DFT results

Within r2SCAN+D3(BJ), a two-dimensional (2D) nanosheet of ordered InTe0.5Se0.5 [P-3m1, No. 164] (thickness of 2 layers) is found to have a CBM depth below vacuum of 4.48 eV.
A (11-20)-oriented surface of CdInSbS [R3m, No. 160] (4.4 Å thick) was studied in HSEsol, where its CBM depth below vacuum equals 3.23 eV.
A (010)-oriented surface of SrCuBiSe3 [P21/m, No. 11] (6.1 Å thick) was studied in PBEsol, where its CBM depth below vacuum equals 3.66 eV.
A (110)-oriented surface of AuO [I41/a, No. 88] (7.2 Å thick) was studied in r2SCAN, where its CBM depth below vacuum equals 6.18 eV.
Within optB88-vdW, a sheet of LuOBr [R-3m] (2 layers) is found to have a CBM depth below vacuum of 3.66 eV.
A two-dimensional (2D) nanosheet of CaMnCl6 was studied in WC, where its CBM depth below vacuum equals 5.83 eV.
Within r2SCAN+rVV10, a (100)-oriented surface of Ag2AlBO4 [I-4, No. 82] (12.0 Å thick) is found to have a CBM depth below vacuum of 4.49 eV.
Within HSE06@PBE, a (11-20)-oriented surface of KO3Br [R3m, No. 160] (5.9 Å thick) is found to have a CBM depth below vacuum of 1.64 eV.
Within r2SCAN, the (010) surface of In3Al2PSb4 [Cm] (4.4 Å film) is found to have a CBM depth below vacuum of 3.62 eV.
Within HSE06, a (100) slab of RbCuF3 (thickness of about 12 Å, with substitution of the outermost F by H) (remark: doubtful) is found to have a CBM depth below vacuum of 5.29 eV.
Within LDA, the (100) surface of K2NaSbO4 [I-4] (6.1 Å film) is found to have a CBM depth below vacuum of 2.90 eV.
A (11-20)-oriented surface of CeTi2O6 [P-31m, No. 162] (10.1 Å thick) was studied in HSE06, where its CBM depth below vacuum equals 4.39 eV.
A neutral Sn vacancy (V_{Sn}) (next to 6 S) in a sheet of Sn2PtS5Se (supercell of 27 atoms) was studied in EV93 (remark: doubtful), where its CBM depth below vacuum equals 4.05 eV.
A two-dimensional (2D) nanosheet of ordered PtSe1.5Te0.5 [P2/m, No. 10] (1 ML) was studied in BEEF-vdW, where its CBM depth below vacuum equals 4.99 eV.
Within HSE06, a sheet of PtTeSe4 is found to have a CBM depth below vacuum of 4.32 eV.
Within LDA, a (001)-oriented surface of MnSe2O5 [C2/c, No. 15] (5.1 Å thick) is found to have a CBM depth below vacuum of 3.27 eV.